formula & symmetry & functional & density of states within about 0.2 eV of the Fermi level [states/eV per atom] & mean Fermi velocity [10⁵ m/s] \\
\hline
INi2P & R-3m & DFT-PBEsol & 0.669 & 3.895 \\